Calculated properties

compound & case & method & remark & result \\
\hline
α-cristobalite SiO₂(101) with 4.9 Q3 silanols (single Si-OH) per nm² & reaction O-SiH(NMe2)2* + H → O-SiH(NMe2)(NMeCH2)* + H2 (hydrogen abstraction by a radical; following O-H* + SiH(NMe2)3 → O-SiH(NMe2)2* + HNMe2; the grafted Si is bonded to one O of the surface), A = 1.63 nm² per surface cell & r2SCAN+rVV10 & not checked against measurements & activation barrier from the adsorbed state 0.06 eV; TS energy vs. separated reactants 0.01 eV; reverse barrier height with respect to the products in their adsorbed state 0.50 eV; overall kinetic barrier for reaction and desorption (largest cumulative climb between any state and a later one) 0.06 eV \\
clean Si(001)-(2×1) with rebonded SB steps & reaction Ge2H6(g) → Ge2H5* + H* (dissociative adsorption) at two neighbouring rebonded atoms at a step's foot (bare Si and bare Si), A = 4.73 nm² per surface cell & RPBE//r2SCAN+rVV10 & r2SCAN+rVV10 missed its lab check on barriers; other bonds change too; the steps were kept buckled, though a level form with spins is lower in some methods & activation barrier from the adsorbed state 0.31 eV \\